orthorhombic Zn<sub>2</sub>CdHgS<sub>3</sub>Se [Amm2, no. 38], (100) biaxial strain, ε = +2.25%
functional: r²SCAN-L
total energy per atom referenced to zero strain: 7.399 meV/atom
average in-plane normal stress (+ tensile, − compressive): 2.294 GPa